Calculated properties

formula & symmetry & system & method & remark & top optical phonon [cm-1] \\
\hline
cubic LaLi$_{2}$In & Fm$\bar{3}$m, cubic & - & DFT (PBEsol) & without LO-TO splitting & 320 \\
ZrMoN2 & P-6m2 & - & PET-OMat-S (machine-learned potential) & without LO-TO splitting & 579 \\
rhombohedral Ti$_{4}$S$_{7}$Se & R3m, rhombohedral & - & PET-OMAD-S (machine-learned potential) & without LO-TO splitting & 365 \\
PtPdSi & F-43m & +3% uniaxial strain along [001] & DFT (PBE) & doubtful: differences from other cells or methods may come from unequal k-meshes, smearings or other settings; without LO-TO splitting & 320 \\